Brittle cleavage along a (0001) sheet of Sn solutes occupying Ru lattice sites in Ru (space group P63/mmc) (3.95 Sn per nm² or 1 per 4 primitive cells of the plane, neutral cell, cut between atomic planes 2.13 Å apart) was studied in RPBE on rescaled r2SCAN geometries (remark: not checked against measurements), where its W_sep(with Sn) − W_sep(pure) per Sn atom for rigid cleavage equals -1.73 eV, its rigid-block cohesive strength estimated at the separation of maximum traction in r2SCAN equals 28.7 GPa and its relative change in peak traction compared with the pure crystal, estimated at the r2SCAN peak opening equals -17.7 %.